Computed values

We ran r2SCAN on the (11-26) surface plane of Ag1 Al2 Pr1 (space group R-3m) and found that its work function φ is 3.55 eV.
When the (01-12) surface plane of Sb1 Sc5 Te4 (space group R-3m) is calculated with r²SCAN+rVV10, the work function φ is 3.80 eV.
We ran r2SCAN on the (010) surface plane of Co1 Ge1 Mn2 (space group Imm2) and found that its work function φ is 4.49 eV.
When the (100) surface plane of bcc hafnium metal is calculated with r2SCAN, the work function φ is 3.23 eV. Experimentally, Hf (cubic, Im-3m) has a work function of 3.53 eV (high-temperature phase, wire heated in vacuum, thermionic emission).
When the (332) surface plane of Mo5 W4 (space group I4/mmm) is calculated with r2SCAN, the work function φ is 4.14 eV.
We ran r2SCAN on the (211) surface plane of In3 Nb12 Ta1 (space group Fm-3) and found that its work function φ is 3.98 eV.
We ran r2SCAN on the (10-12) surface of 4H-Ag (space group P63/mmc) and found that its work function φ is 4.25 eV. In the lab, Ag (phase not stated) shows a work function of 4.3 eV (vacuum work function).
We ran r2SCAN on the (21-31) surface of CsMo6Se7 (space group R-3) and found that its work function φ is 4.84 eV.
We ran r2SCAN on the (01-12) surface plane of S2 Sn1 Ti1 (space group R-3m) and found that its work function φ is 4.57 eV.
We ran r²SCAN+rVV10 on the (332) surface of Hf2Si (space group I4/mcm) and found that its work function φ is 4.16 eV.
When the (10-10) surface of Y5Pb3 (space group P63/mcm) is calculated with r2SCAN, the work function φ is 4.21 eV.
When the (110) surface plane of Co7 Fe3 (space group P4/mmm) is calculated with r2SCAN, the work function φ is 4.89 eV.
When the (021) surface plane of Au5 Mn1 (space group Pmmn) is calculated with r2SCAN, the work function φ is 4.78 eV.
When the (20-1) surface plane of O7 Sc5 (space group C2/m) is calculated with r2SCAN, the work function φ is 2.99 eV.
When the (110) surface plane of Mo1 Tc2 Ti1 (space group Fm-3m) is calculated with r2SCAN, the work function φ is 4.61 eV.
We ran r²SCAN+rVV10 on the (114) surface plane of Bi2 Cd1 Sr1 (space group I4/mmm) and found that its work function φ is 3.78 eV.